- monoclinic HfO2 [P21/c], N on O's site next to interstitial H, on the O site with 3 Hf neighbours at a mean 2.08 Å, net spin 1 μB at charge +3 and 0 μB at charge +2, in a metastable form at charge +3: hybrid DFT (HSE06) (remark: it has rearranged away from the named sites; one charge is never the lowest (negative U); the pair isn't bound at some charges; such values missed their lab check) 1D effective phonon energy ħΩ, charge +3, +3/+2 CCD 36 meV, E(q = +2, R<sub>eq</sub> of q = +3) − E(q = +2, R<sub>eq</sub> of q = +2) 1.46 eV, S<sub>HR</sub> in charge state +2, from the geometry of charge state +3 35, 1D effective phonon energy ħΩ, charge +2, +3/+2 CCD 37 meV, luminescence band width at 0 K for capture of an electron by the defect with charge +3 0.62 eV